Computed values

trigonal In4N3As (space group #156), uniaxial [0001] strain of -1.2%
functional: r²SCAN
remark: doubtful: the k-mesh, or the interpolation on it, may be too coarse
smallest first-neighbour distance of indium: 2.147 angstrom
longest In–neighbour distance in the first coordination sphere: 2.221 angstrom